Computed values

Task: estimate the r²SCAN result for an O vacancy whose neighbors include 2 N in place of 2 O, near the interface of a-HfO2 on a-In3GaZn2O8 (0.1 Å into the a-HfO2 from interface 1) (remark: one site in one model; a metastable level in HSE06; the glass itself may hold the carrier; a nearby site is lower; a lower state of another sort isn't counted; the defect moves or rebonds away from this site; includes a wider rearrangement of the stack; the same calculation in HSE06 missed its lab check).
Answer: defect level (+2/+1) above EV of a-In3GaZn2O8 0.91 eV

Q: What does TASK give for O vacancy in the vicinity of the a-In3GaZn2O8/a-Al2O3 interface (2.6 Å into the a-In3GaZn2O8 from interface 1) (remark: one site in one model; a metastable level in HSE06; the glass itself may hold the carrier; the defect moves or rebonds away from this site; a lower structure may be missing; the same calculation in HSE06 missed its lab check)?
A: The defect level (+2/+1) above EV of a-In3GaZn2O8 is 1.32 eV.